Computed values

CeNi₅ (P6/mmm, #191) (P = 12 GPa, initial space group P6/mmm) was studied in DFT-PBEsol (remark: doubtful), where its net magnetization equals 0.12 μB/atom.
InGa3Se4 (P3m1) was studied in r2SCAN+D3(BJ), where its conduction-band effective mass equals 0.14 m₀.
GeSi₃C₃Sn (P3m1, #156) (at 1 GPa) was studied in rev-vdW-DF2, where its volume equals 14.1 A^3/atom.
Au₂BiScO₄ (P-3m1, #164) was studied in DFT-r2SCAN, where its conduction-band effective mass equals 0.52 m₀.
Within DFT (LDA), LiInO₂ (P4/mmm, #123) (initial space group P4/mmm) (remark: doubtful: it includes the strain energy of another functional's geometry) is found to have a ΔHf of -1.61 eV per atom.
Al₂B₂N₃P (Pmm2, #25) was studied in rev-vdW-DF2, where its ΔHf equals -0.54 eV per atom.
Within RPBE, RbCa4AsO3 (P-6m2) is found to have a conduction-band effective mass of 0.41 m₀.
A sheet of BiSbS3 (on the lattice of BiSbSe3) was studied in DFT-PBE, where its softest optical mode frequency at q = 0 (negative if unstable) equals 35.59 1/cm.
Within DFT-PBEsol, Hf₂ZrRuN₄ (Pmmm, #47) is found to have an average DOS within approximately ±0.2 eV of the Fermi level of 0.343 states/eV per atom.
karrooite (MgTi2O5) (Cmcm) (at 5 GPa) was studied in DFT-PBEsol, where its directional harmonic mean hole mass ⟨1/mh*⟩⁻¹ equals 1.017 m₀.
HfSSe (P3m1, #156) was studied in MACE-MPA-0+D3(BJ) (machine-learned potential), where its volume equals 22.7 A^3/atom.
An ultrathin sheet of ZrSeTe was studied in DFT-PBEsol, where its electron work function equals 4.97 eV.